DFT results

Compound & Case & Functional & Remark & Maximum harmonic vibrational wavenumber [cm⁻¹] \\
\hline
[Co(C3H5O3)(H2O)5]+ (solvent: water) & octahedral, quartet, ligand bound by 1 carboxyl O, protonated at alcohol O; ligand, in any protonation state: L-lactate & B3LYP-D4/C-PCM with no outer waters & - & 3827 \\
[Y(HPO4)(H2O)8]+ (solvent: water) & capped square antiprismatic, singlet, ligand bound by 1 phosphoryl O, protonated at phosphoryl O; ligand, in any protonation state: phosphate & B3LYP-D4/C-PCM with no outer waters & - & 3841 \\
aqueous [Pt(C6H5N3)(OH)(H2O)2]⁺ & square planar, singlet, ligand bound by 1 ring N, protonated at ring N; ligand, in any protonation state: benzotriazole & B3LYP-D4/C-PCM with no outer waters & - & 3789 \\
aqueous [TiO2Cl(OH)]²⁻ & tetrahedral, singlet & B3LYP-D4/C-PCM with no outer waters & - & 3811 \\
aqueous [WO2F(OH)(H2O)2] complex & dist. oct., spin mult. 1 & B3LYP-D4/C-PCM with no outer waters & - & 3817 \\
aqueous [Sb(C2H4NO2)(OH)2(H2O)] complex & roughly square pyramidal, singlet, ligand bound by 1 amine N and 1 carboxyl O; ligand, in any protonation state: glycinate & B3LYP-D4/C-PCM with no outer waters & - & 3840 \\
aqueous C4H5O6⁻ ion & singlet, protonated at alcohol O ×2 and carboxyl O; ligand, in any protonation state: L-tartrate & B3LYP-D4/C-PCM with no outer waters & - & 3744 \\
[Co(H2NSO3)(H2O)5]+ (solvent: water) & octahedral, quartet, ligand bound by 1 amide N; ligand, in any protonation state: sulfamate & B3LYP-D4/C-PCM with no outer waters & - & 3825 \\
aqueous [TiO(C2H6O7P2)(H2O)3] complex & distorted octahedral, singlet, ligand bound by 2 phosphoryl O, protonated at alcohol O and phosphoryl O ×2; ligand, in any protonation state: 1-hydroxyethane-1,1-diphosphonate & B3LYP-D4/C-PCM with no outer waters & - & 3820 \\
[Ce(H2O)9]⁴⁺ ion in water & tricapped trigonal prismatic, singlet & B3LYP-D4/C-PCM with no outer waters & - & 3809 \\
[Ni(C3H6NO3)(H2O)4]+ (solvent: water) & octahedral, triplet, ligand bound by 1 amine N and 1 carboxyl O, protonated at alcohol O; ligand, in any protonation state: L-serinate & B3LYP-D4/C-PCM with no outer waters & - & 3829 \\
monoanion [Fe(HP2O7)(OH)(H2O)3]⁻ in water solution & octahedral, sextet, ligand bound by 2 phosphoryl O, protonated at phosphoryl O; ligand, in any protonation state: pyrophosphate & B3LYP-D4/C-PCM with no outer waters & - & 3824 \\
aqueous [VOCl(OH)(H2O)2] complex & distorted trigonal bipyramidal, doublet & B3LYP-D4/C-PCM with no outer waters & - & 3807 \\
[MoO2(PO4)(OH)(H2O)]²⁻ dissolved in water & distorted octahedral, singlet, ligand bound by 2 phosphoryl O; ligand, in any protonation state: phosphate & B3LYP-D4/C-PCM with no outer waters & - & 3810 \\
[CoCl2(H2O)4]+ (solvent: water) & octahedral, S = 0 & B3LYP-D4/C-PCM with no outer waters & a closed shell was kept, though an open one is lower & 3763 \\
aqueous [MnCl(H2O)5]⁺ & octahedral, sextet & B3LYP-D4/C-PCM with no outer waters & - & 3834 \\
C3H6O3 dissolved in water & singlet, protonated at alcohol O and carboxyl O; ligand, in any protonation state: L-lactate & B3LYP-D4/C-PCM with no outer waters & - & 3783 \\
[YF(H2O)7]²⁺ complex in water & eight-coordinate dodecahedral, singlet spin state & B3LYP-D4/C-PCM with no outer waters & - & 3846 \\
aqueous [Ru(C4H3O6)(H2O)3] complex & octahedral, doublet, ligand bound by 1 alcohol O and 2 carboxyl O, protonated at alcohol O; ligand, in any protonation state: L-tartrate & B3LYP-D4/C-PCM with no outer waters & - & 3802 \\
monoanion [Sn(OH)3]⁻ in water solution & trigonal pyramid, spin singlet & B3LYP-D4/C-PCM with no outer waters & - & 3794 \\
aqueous [Mn(C6H5O7)(H2O)4]⁻ & octahedral, sextet, ligand bound by 2 carboxyl O, protonated at alcohol O; ligand, in any protonation state: citrate & B3LYP-D4/C-PCM with no outer waters & - & 3836 \\
[Cu(C2H7NO)(H2O)2]+ (solvent: water) & T-shaped, singlet, ligand bound by 1 amine N, protonated at alcohol O; ligand, in any protonation state: ethanolamine & B3LYP-D4/C-PCM with no outer waters & - & 3818 \\
aqueous [TeO(OH)2(H2O)] complex & sawhorse structure, 2S + 1 = 1 & B3LYP-D4/C-PCM with no outer waters & - & 3828 \\
aqueous C3H3O4⁻ ion & singlet, closed by a hydrogen bond from an acidic OH to another of its oxygens, protonated at carboxyl O; ligand, in any protonation state: malonate & B3LYP-D4/C-PCM with no outer waters & - & 3117 \\